Within DFT (r2SCAN), a Ga atom (bonded to 4 O; 3.86 Å from the defect) at an O vacancy with two H 3.4 and 5.8 Å away (charge +2; as one H on metal and a hydroxyl; the missing O was bonded to 2 Ga and 1 Zn; the metals nearest to the vacant site are Ga at 1.7 Å, Ga at 2.0 Å, Zn at 2.2 Å, Ga at 3.3 Å and Zn at 3.4 Å) in amorphous Ga-Zn-O with Ga:Zn = 2:1 (remark: such values missed their lab check; a learned potential made the glass; includes a lasting rearrangement of the glass) is found to have a ⁷¹Ga quadrupolar coupling constant C_Q of 22.1 MHz and an asymmetry parameter η of the electric field gradient tensor of 0.55.
A Ga atom (bonded to 5 O; 3.98 Å from the defect) at an O vacancy with two H 2.2 and 4.7 Å away (charge +2; as one H on metal and a hydroxyl; the missing O was bonded to 2 In, 1 Ga and 1 Zn; the metals nearest to the vacant site are Zn at 2.0 Å, Ga at 2.1 Å, In at 2.5 Å, In at 2.9 Å and Ga at 3.2 Å) in amorphous In-Ga-Zn-O (In:Ga:Zn = 1:2:1) was studied in DFT (r2SCAN) (remark: such values missed their lab check; a learned potential made the glass), where its ⁷¹Ga quadrupolar coupling constant C_Q equals 14.7 MHz and its asymmetry parameter η of the electric field gradient tensor equals 0.70.
Within DFT (r2SCAN), a Ga atom (bonded to 4 O; 2.64 Å from the defect) at interstitial H (charge -1; as H on metal; nearest metals In at 1.8 Å, In at 1.9 Å, Ga at 2.6 Å, Ga at 3.0 Å and Ga at 3.1 Å) in amorphous In-Ga-O with In:Ga = 1:2 (remark: such values missed their lab check; a learned potential made the glass; usually not the lowest form at this charge; includes a lasting rearrangement of the glass) is found to have a ⁷¹Ga quadrupolar coupling constant C_Q of 19.1 MHz and an asymmetry parameter η of the electric field gradient tensor of 0.80.
A Ga atom (bonded to 4 O; 3.83 Å from the defect) at an O vacancy holding one H (charge +1; as H on metal; the missing O was bonded to 1 In and 2 Ga; nearest metals Ga at 1.9 Å, In at 2.3 Å, Ga at 2.8 Å, In at 3.5 Å and In at 3.6 Å) in amorphous In-Ga-O with In:Ga = 1:1 was studied in HSE06 on r2SCAN geometries (remark: such values missed their lab check; a learned potential made the glass), where its ⁷¹Ga quadrupolar coupling constant C_Q equals 23.2 MHz.
A Ga atom (bonded to 4 O; 2.66 Å from the defect) at an O vacancy (charge +2; the missing O was bonded to 1 In and 2 Ga; nearest metals In at 1.9 Å, Ga at 2.0 Å, Ga at 2.6 Å, Ga at 2.7 Å and In at 3.3 Å) in amorphous In-Ga-O with In:Ga = 1:5 was studied in DFT (r2SCAN) (remark: such values missed their lab check; a learned potential made the glass; includes a lasting rearrangement of the glass), where its ⁷¹Ga quadrupolar coupling constant C_Q equals 11.7 MHz and its asymmetry parameter η of the electric field gradient tensor equals 0.42.
Within DFT (r2SCAN), a Ga atom (bonded to 4 O; 2.41 Å from the defect) at an O vacancy (charge +2; the missing O was bonded to 1 In, 1 Ga and 2 Zn; nearest metals Zn at 1.9 Å, Zn at 2.2 Å, Ga at 2.4 Å, In at 2.6 Å and Zn at 3.1 Å) in amorphous In-Ga-Zn oxide (In:Ga:Zn = 5:1:6) (remark: such values missed their lab check; a learned potential made the glass) is found to have a ⁷¹Ga quadrupolar coupling constant C_Q of 11.8 MHz and an asymmetry parameter η of the electric field gradient tensor of 0.81.
Within HSE06 on r2SCAN geometries, a Ga atom (bonded to 4 O; 3.27 Å from the defect) at an O vacancy (charge +2; the missing O was bonded to 3 Ga; nearest metals Ga at 2.1 Å, Ga at 2.2 Å, Ga at 3.0 Å, Ga at 3.1 Å and Ga at 3.3 Å) in amorphous-phase Ga2O3 (remark: such values missed their lab check; a learned potential made the glass) is found to have a ⁷¹Ga quadrupolar coupling constant C_Q of 17.3 MHz.
Within HSE06 on r2SCAN geometries, a Ga atom (bonded to 4 O; 2.60 Å from the defect) at an O vacancy holding two H (charge +2; as one H on metal and a hydroxyl; the missing O was bonded to 1 Ga and 3 Zn; nearest metals Zn at 1.9 Å, Zn at 2.0 Å, Zn at 2.3 Å, Ga at 3.1 Å and Zn at 3.4 Å) in amorphous In-Ga-Zn oxide (In:Ga:Zn = 2:1:3) (remark: such values missed their lab check; a learned potential made the glass) is found to have a ⁷¹Ga quadrupolar coupling constant C_Q of -11.7 MHz.
Within LAK on r2SCAN geometries, a Ga atom (bonded to 4 O at 1.81 to 1.87 Å) (the 2nd highest in coupling of 3 such) in amorphous In-Ga-Zn-O (In:Ga:Zn = 2:3:1) (quenched structure 7, no defects) (remark: such values missed their lab check; a learned potential made the glass) is found to have a ⁷¹Ga quadrupolar coupling constant C_Q of -5.8 MHz.
Within DFT (r2SCAN), a Ga atom (bonded to 4 O; 3.51 Å from the defect) at an O vacancy (charge 0; the missing O was bonded to 3 Ga; nearest metals Ga at 1.5 Å, Ga at 1.7 Å, Ga at 2.5 Å, Ga at 3.3 Å and Ga at 3.5 Å) in amorphous In-Ga-Zn-O (In:Ga:Zn = 1:4:1) (remark: such values missed their lab check; a learned potential made the glass) is found to have a ⁷¹Ga quadrupolar coupling constant C_Q of 21.5 MHz and an asymmetry parameter η of the electric field gradient tensor of 0.23.
Within HSE06 on r2SCAN geometries, a Ga atom (with a share of the trapped electrons; neighbours O at 1.85, 1.90, 1.98 and 2.34 Å; nearest metal Ga at 2.39 Å; 4.15 Å from the defect) at interstitial H (charge -1; as a hydroxyl; nearest metals Ga at 2.4 Å, Zn at 2.5 Å, Zn at 2.5 Å, Ga at 2.6 Å and Ga at 2.7 Å) in amorphous Ga-Zn oxide (Ga:Zn = 5:1) (remark: such values missed their lab check; a learned potential made the glass; metals trap two of the electrons; includes a lasting rearrangement of the glass) is found to have a ⁷¹Ga quadrupolar coupling constant C_Q of -25.6 MHz and an asymmetry parameter η of the electric field gradient tensor of 0.28.
A Ga atom (bonded to 5 O; to 6 O without the defect; 3.54 Å from the defect) at interstitial H (charge -1; as H on metal; nearest metals Zn at 1.8 Å, In at 1.8 Å, In at 2.7 Å, Zn at 3.3 Å and Zn at 3.3 Å) in amorphous In-Ga-Zn-O (In:Ga:Zn = 3:2:1) was studied in LAK on r2SCAN geometries (remark: such values missed their lab check; a learned potential made the glass; usually not the lowest form at this charge), where its ⁷¹Ga quadrupolar coupling constant C_Q equals -24.5 MHz.